Calculated properties

Compound & Space group & System & Functional & Volume [Å³ per atom] \\
\hline
YHfB4 & P6/mmm & 1 + 1 superlattice & r2SCAN & 10.9 \\